We ran DFT-r2SCAN on MgZrIrIn (F-43m, cubic) (at 600 kelvin) and found that its median phonon MFP for thermal transport is 11 nm, its median group velocity of heat-carrying phonons is 2.2 km s⁻¹ and its median τph (heat carriers) is 4.6 ps.
When perovskite ZnGeO3 (Pnma, orthorhombic) is calculated with DFT-r2SCAN, the coefficient of thermal expansion (CTE) in the a direction at 300 K is 11.8 ppm/K, the axial thermal expansivity (1/b)(db/dT) at 300 K is 6.0 ppm/K and the axial thermal expansivity αc at 300 K is 6.7 ppm/K.